Calculations on GeTe2 in Fdd2 (+1.5% biaxial strain in the (001) plane) with r2SCAN meta-GGA (remark: without LO-TO splitting) yield a highest Γ-point phonon frequency of 256 1/cm.
Calculations on monoclinic GaLaRh in C2/m with SevenNet-l3i5 (machine-learned potential) (remark: doubtful: it relaxed to a cell whose proportions differ from the given one's by over 8%; without LO-TO splitting) yield a highest Γ-point phonon frequency of 181 1/cm.
With MACE-MPA-0 (machine-learned potential), we obtain for tetragonal Ag2Cu2InSn in I4mm (at the lattice parameters of Pd2Cu2InSn) (remark: without LO-TO splitting) a highest Γ-point phonon frequency of 199 1/cm.
Calculations on Zr2Ir in I4/mcm (+4.5% shear strain between [100] and [001]) with DFT (PBEsol) (remark: without LO-TO splitting) yield a highest Γ-point phonon frequency of 208 1/cm.
With PET-MAD-S 1.6 (machine-learned potential), we obtain for Ca2SbH in P4/nmm (remark: without LO-TO splitting) a highest Γ-point phonon frequency of 1020 1/cm.
Calculations on tetragonal AuPd2Zn3 in P4/mmm (+1.5% (001) biaxial strain, out-of-plane dimension fixed) with HSE06 hybrid DFT (remark: without LO-TO splitting) yield a highest Γ-point phonon frequency of 183 1/cm.
Calculations on tetragonal CSnSr in P4/nmm with DFT (PBEsol) (remark: without LO-TO splitting) yield a highest Γ-point phonon frequency of 640 1/cm.
Calculations on orthorhombic GaInO3 in Cmc2_1 (ε_[100] = +0.75%, uniaxial) with MACE-MPA-0+D3(BJ) (machine-learned potential) (remark: without LO-TO splitting) yield a highest Γ-point phonon frequency of 665 1/cm.
Calculations on trigonal O6PbRe2 in P-31m with DFT (PBEsol) (remark: doubtful; without LO-TO splitting) yield a highest Γ-point phonon frequency of 620 1/cm.
With DFT (PBEsol), we obtain for rhombohedral CdF6Pb in R-3 (remark: without LO-TO splitting) a highest Γ-point phonon frequency of 521 1/cm.
With DFT (PBEsol), we obtain for cubic AgLiPtSb in F-43m (at the lattice parameters of PtPdAgSb) (remark: without LO-TO splitting) a highest Γ-point phonon frequency of 300 1/cm.
Calculations on rhombohedral B2BaHfO6 in R-3c with r2SCAN meta-GGA (remark: without LO-TO splitting) yield a highest Γ-point phonon frequency of 1263 1/cm.